DFT results

Formula & System & Theory & Remark & Result \\
\hline
Al-site Mn at the [001] symmetric tilt Σ5 (210) boundary in the L1₂ intermetallic Al3Sc & substituting for Al 3.9 Å from the boundary plane, one solute atom per 1.12 nm² & r2SCAN & not checked against measurements & bulk-to-segregation-site energy difference for the solute, substitutional in bulk Al3Sc as reference (negative = exothermic segregation) -0.12 eV \\
Cl replacing Al at the coincidence interface between Al3Sc(111) and Ru(0001) & substituting on the most open Al site, one solute atom per 0.87 nm², matched at 3:13 surface cells, rotated by 16.1°, Ru strained by 2.7% and 2.7% & r2SCAN & not checked against measurements; an idealized interface, with no sites tried inside the Ru; the two sides sheared, so it depends on the coverage & bulk-to-segregation-site energy difference for the solute, substitutional in bulk Al3Sc as reference (negative = exothermic segregation) -0.69 eV \\
substitutional Sc on Al sites at the Al3Sc(111)/O-terminated α-quartz SiO2(0001) coincidence interface & substituting on the most compressed Al site, one antisite atom per 0.87 nm², matched at 3:4 surface cells, rotated by 30°, SiO2 strained by 1.7% and 1.7% & r2SCAN & not checked against measurements; an idealized interface, with no sites tried inside the SiO2; the partner has distorted; a lower structure may exist & bulk-to-segregation-site energy difference for the solute, substitutional in bulk Al3Sc as reference (negative = exothermic segregation) -1.90 eV \\
Cu on the Al site at the coincidence interface between Al3Sc(111) and Ti-terminated TiN(111) & substituting for Al 1.1 Å from the interface plane, one solute atom per 0.87 nm², matched at 1:4 surface cells, rotated by 0°, TiN strained by -3.4% and -3.4% & r2SCAN & not checked against measurements; an idealized interface, with no sites tried inside the TiN & bulk-to-segregation-site energy difference for the solute, substitutional in bulk Al3Sc as reference (negative = exothermic segregation) 0.53 eV \\
substitutional S on Sc sites at the Al3Sc(111)/TaN(0001) interface (WC-type TaN, N-terminated) & substituting on the most open Sc site, one solute atom per 0.87 nm², matched at 1:4 surface cells, rotated by 0°, TaN strained by -1.6% and -1.6% & r2SCAN & not checked against measurements; an idealized interface, with no sites tried inside the TaN & bulk-to-segregation-site energy difference for the solute, substitutional in bulk Al3Sc as reference (negative = exothermic segregation) -0.92 eV \\
Cu substituting for Sc at the coincidence interface of Al3Sc(111) with two sheets of graphene & substituting on the most compressed Sc site, one solute atom per 0.87 nm², matched at 3:16 surface cells, rotated by 30°, graphene strained by 1.8% and 1.8% & r²SCAN+rVV10 & not checked against measurements; an idealized interface, with no sites tried inside the graphene & bulk-to-segregation-site energy difference for the solute, substitutional in bulk Al3Sc as reference (negative = exothermic segregation) -0.51 eV \\
Al substituting for Sc at the coincidence interface of Al3Sc(111) with Si-terminated 3C-SiC(111) & one antisite atom per 1.16 nm², matched at 4:13 surface cells, rotated by 13.9°, SiC strained by 4.1% and 4.1% & RPBE & not checked against measurements; an idealized interface, with no sites tried inside the SiC & impurity segregation energy at the most favourable site with respect to a substitutional lattice site in bulk Al3Sc (negative = exothermic) -1.08 eV \\